Simulation summary

crystal & symmetry & functional & remark & energy of mixing from CaSnZn2O4 and CaSnCd2O4 in the Pmm2 structure [meV/atom] \\
\hline
CaSnZnCdO4 & Pm & SOGGA & doubtful: the cell and its end members may not have kept one structure & -39.71 \\